DD-RSH-CAM run on C (carbon) (Fd-3m, cubic), Br_C finished: (3+/2+) thermodynamic transition level above the valence band edge = 0.62 eV, (3+/2+) thermodynamic transition level below the conduction band edge = 4.94 eV, (2+/1+) thermodynamic transition level above the valence band edge = 1.73 eV, (2+/1+) thermodynamic transition level below the conduction band edge = 3.83 eV, (1+/0) thermodynamic transition level above the valence band edge = 3.20 eV, (1+/0) thermodynamic transition level below the conduction band edge = 2.36 eV
r2SCAN+rVV10//rev-vdW-DF2 run on the reaction Mo((CH3)3CN)2(N(CH3)2)2* → Mo((CH3)3CN)(N(CH3)2)2* + (CH3)3CN* on Mo(110) precovered with 1.7 N(CH3)2 per nm², 1.75 nm² cell (remark: the same calculation in rev-vdW-DF2 missed its lab check on clean surfaces' barriers) finished: E_a from the adsorbed reactant = 0.14 eV, transition-state energy relative to the gas-phase reactant = -4.51 eV, coverage-induced shift of the transition-state energy from its clean-surface value, both relative to the gas phase = 0.31 eV
r2SCAN+rVV10 run on a-Al2O3 with a surface OH coverage of 7.2 per nm², reaction [C2F3O2]* + MoO2Cl2 → Cl* + [C2F3O2]MoO2Cl* at a full inhibitor layer of CF3COOH (bound by CF3COOH + OH* → C2O2F3* + H2O; 3.6 per nm²), 1.11 nm² supercell (remark: not checked against measurements; a chelated product may be lower; one patch of a glass that a learned potential made; other bonds change too; the slab has a lower form) finished: E(adsorbed products) − E(separated reactants) = 0.28 eV
r2SCAN+rVV10 run on polar o-Hf0.5Zr0.5O2 with 6.25% of the cations replaced by Si, (111) film with ε_xx = ε_yy = 0% in the film plane, one Hf15Zr15Si2O64 SQS supercell, all polar units switched together via the tetragonal phase (remark: the tetragonal structure is distorted) finished: mean anion shift relative to the cation sublattice = 0.472 Å, mean effective charge of an anion over its switching displacement = -1.95 e